Calculated properties

r²SCAN gives the [1-100]-tilt symmetric grain boundary on (11-21) in hcp-Zr a shortest Zr-Zr distance of 3.02 Å.